IrPt in P4/nmm, tetragonal by DFT (r2SCAN) -> shear modulus 134 GPa, modulus of elasticity in tension 352 GPa
Ba3TiO5 in P4/ncc by DFT (r2SCAN) -> shear modulus 36 GPa, modulus of elasticity in tension 89 GPa
BaCa7Mn15BeP16 in Cm, monoclinic by DFT (r2SCAN) (remark: the magnetic order is undecided) -> net magnetization 0.1 μB per atom
Ni9Pd2B10 in Pm-3m, cubic by DFT (r2SCAN) -> shear modulus 93 GPa, modulus of elasticity in tension 247 GPa
La4Mg7Ge6 in C2/m, monoclinic by DFT (r2SCAN) -> bulk elastic modulus 61 GPa
LiGaNb2Se4Cl3 in R3, rhombohedral by optB86b-vdW -> calculated density 4.32 g/cm³, E_compound − E_competing phases 45 meV/atom, total density of states (TDOS) at EF 0.28 per eV per atom
AgPaO3 in Pnma, orthorhombic by DFT (r2SCAN) -> atomic volume 15 Å3/atom
In2Mo3O12 in C2/c, monoclinic by DFT (r2SCAN) -> ΔEf -2.0 eV per atom